DFT results

Ca2FeN2 (C2/m) by DFT (PBE) => E_form -0.73 eV atom⁻¹
Mg2NiRu3Sn2 (R3m) by DFT (r2SCAN) => E_form -0.19 eV atom⁻¹
NaMnO2 (Cmc21) by DFT (PBEsol) => E_form -1.70 eV atom⁻¹
CaSc3ZrSi5 (P21/m) by DFT (PBE) => E_form -0.74 eV atom⁻¹
K2Na13Bi5 (I4/mmm) by r²SCAN+rVV10 => E_form -0.50 eV atom⁻¹
KPdI3 (Cmmm) by r²SCAN+rVV10 => E_form -0.70 eV atom⁻¹
TiFeCo2 (P4/mmm) by DFT (r2SCAN) => E_form -0.30 eV atom⁻¹
YThFe4Ge2Si2 (P4/mmm) by DFT (r2SCAN) => E_form -0.50 eV atom⁻¹